We ran r²SCAN on C substituting for B in AlB2-type ScB2 (space group P6/mmm) (1 in 16) and found that its mean density of states in a window of roughly ±0.4 eV centred on EF is 0.272 states/eV per atom.

When a cerium substitutional on vanadium in orthorhombic CaV2O5 (space group Pmmn) (1 of 8 replaced) is calculated with HSE (remark: doubtful), the calculated largest Eg near the Fermi energy is 2.823 eV.

We ran GGA-PBEsol on a neutral gallium-on-indium antisite defect (5-fold site) in tetragonal Ca2Zn4In3Ga (space group P-4m2) (vs. pure elements, 30 atoms/cell) and found that its defect formation energy is -0.29 eV.

When a neutral molybdenum vacancy defect in tetragonal V2MoMn (space group P4/mmm) (supercell of 32 atoms) is calculated with OFR2, the mean density of states in a window of roughly ±0.4 eV centred on EF is 0.736 states/eV per atom.

When the (100) surface of tetragonal SrRhNiSb2 (space group P4/nmm) (4.5 Å thick) is calculated with PBEsol+DMFT, the largest screened d-shell local moment in the paramagnetic phase is 0.109 Bohr magnetons, the maximum short-time (τ = 0) d-shell moment is 1.113 Bohr magnetons and the QP mass enhancement is 1.200.

When triclinic Y7RuO12 (space group P-1) (dopants on mutually distant sites) is calculated with CHGNet 0.3.0 (machine-learned potential) (remark: doubtful: the cells may differ in a second way, such as a distortion that only some of them made, so their differences needn't come from the stated change), the pair interaction energy E_int (negative values indicate attraction) is 0.124 eV.

We ran GGA-PBEsol on tetragonal YCu4 (space group I4/mmm) and found that its mean density of states in a window of roughly ±0.4 eV centred on EF is 0.447 states/eV per atom.

We ran r²SCAN on a selenium substitutional on oxygen (site 2 of 3) in orthorhombic Sr4Fe4O11 (space group Cmmm) (1 of 22 replaced) (remark: not the ground state) and found that its mean density of states in a window of roughly ±0.4 eV centred on EF is 0.194 states/eV per atom, its spin polarization near EF is -41.70 %, its net spin magnetic moment per cell is 35.01 Bohr magnetons and its largest local magnetic moment (spin contribution) is 3.833 Bohr magnetons.

When the (11-20) surface of LaAg2Zn (space group R-3m) (4.6 Å film) is calculated with r2SCAN+SOC, the mean density of states in a window of roughly ±0.2 eV centred on EF is 0.924 states/eV per atom.

When the (010) surface of orthorhombic NbCoGe (space group Pnma) (5.6 Å thick) is calculated with r²SCAN, the surface energy is 2.66 J/m^2.

We ran GGA-PBEsol on the (100) surface of monoclinic RuCo2Ni3Al6 (space group P2/m) (18.1 Å thick) and found that its mean density of states in a window of roughly ±0.2 eV centred on EF is 0.494 states/eV per atom, its spin polarization near EF is 3.30 % and its largest local magnetic moment (spin contribution) is 0.214 Bohr magnetons.

When a neutral platinum vacancy defect (5-fold site) in tetragonal Y2MnPt3Al4 (space group P-4m2) (supercell of 30 atoms) is calculated with GGA-PBEsol (remark: doubtful: it relaxed to a cell whose proportions differ from the given one's by over 8%), the mean density of states in a window of roughly ±0.4 eV centred on EF is 0.627 states/eV per atom, the spin polarization near EF is -12.26 %, the net spin magnetic moment per cell is 7.518 Bohr magnetons and the largest local magnetic moment (spin contribution) is 2.804 Bohr magnetons.

When the (100) surface of orthorhombic In3P2As (space group Pmn2_1) (4.2 Å thick) is calculated with DFT-LDA, the calculated lowest direct band-gap energy E_dir is 1.806 eV.

We ran rVV10 on tetragonal Cu2CrSe4 (space group I-42m) (remark: doubtful: the gap is so narrow that the bands may be crossed or inverted) and found that its calculated Eg is 0.09 eV.

We ran DFT-LDA on the (10-11) surface of rhombohedral RhCo4 (space group R-3m) (8.8 Å thick) (remark: doubtful: it includes the strain energy of another functional's geometry) and found that its surface energy is 2.90 J/m^2.

When Nb4RhPt3 (space group P4/mmm) is calculated with HSE (remark: doubtful: it includes the strain energy of another functional's geometry), the enthalpy of formation is -0.71 eV atom⁻¹.

We ran SG4 on the (100) surface of tetragonal Ru5Ir4 (space group I4/mmm) (16.1 Å thick) and found that its calculated Eg is 0.00 eV.

We ran HSE on the (10-10) surface of hexagonal Ir2B3 (space group P6_3/mmc) (10.7 Å thick) and found that its calculated Eg is 0.00 eV.

When a (100)-oriented slab of MnGe4Se5 (≈9 Å thick, Ge → Sn substitution at the outermost Ge sites) is calculated with HSE, the calculated Eg is 1.11 eV.

When a sheet of AsP3 (space group Cm) (1 layer) is calculated with DFT-LDA (remark: doubtful), the electron affinity is 4.58 eV.

When the (001) surface of tetragonal lanthanum vanadate (space group I4_1/a) (14.8 Å thick) is calculated with mTASK, the calculated lowest direct band-gap energy E_dir is 4.050 eV.

We ran SevenNet-0 (machine-learned potential) on the (001) surface of orthorhombic Ba2SnBi2 (space group Immm) (5.1 Å thick) and found that its surface energy is 0.41 J/m^2.

We ran r2SCAN+SOC on Hf substituting for Ti (site 1 of 2) in Ti2VMoC4 (space group R3m) (1 in 8) (remark: doubtful: the cells may differ in a second way, such as a distortion that only some of them made, so their differences needn't come from the stated change) and found that its mean density of states in a window of roughly ±0.4 eV centred on EF is 0.345 states/eV per atom.

When trigonal Na2RhF6 (space group P-31m) is calculated with GGA-PBEsol, the mean density of states in a window of roughly ±0.4 eV centred on EF is 0.563 states/eV per atom, the spin polarization near EF is -58.99 % and the largest local magnetic moment (spin contribution) is 0.524 Bohr magnetons.

We ran GGA-PBEsol on monoclinic SrAuSbSe3 (space group P2_1/m) and found that its minimum atomic pair distance r_min is 2.555 Å.

We ran r2SCAN+D3(BJ) on monoclinic KN2O2SF5 (space group P2_1/m) and found that its unit cell dimension a is 5.133 Å and its lattice constant b is 5.338 Å.

When As substituting for C (5-fold site) in rhombohedral Al4C3 (space group R-3m) (1 in 27) is calculated with r²SCAN, the unit cell dimension a is 3.367 Å, the length of lattice vector c is 25.17 Å, the ⟨dNN⟩ (dopant site, 5-fold coordination) is 2.319 Å and the relative change in volume per atom is 2.638 %.

We ran SevenNet-l3i5 (machine-learned potential) on a potassium substitutional on cerium in cubic CeMnNi4 (space group F-43m) (1 of 4 replaced) and found that its energy of substitution is 4.34 eV.

When rhombohedral Co5Pd2Ni (space group R3m) is calculated with GGA-PBEsol (remark: doubtful), the enthalpy of formation is 0.09 eV atom⁻¹.

When tetragonal Sr2PoS (space group P4/mmm) is calculated with r²SCAN, the cell volume per atom is 34.3 Å3/atom.

We ran r²SCAN on the (11-20) surface of rhombohedral InGaO2 (space group R-3m) (4.5 Å thick) (remark: doubtful) and found that its vacuum work function is 4.31 eV.

When rhombohedral Sc2IrPt3 (space group R-3m) is calculated with PET-OMat-S (machine-learned potential), the cell volume per atom is 17.5 Å3/atom.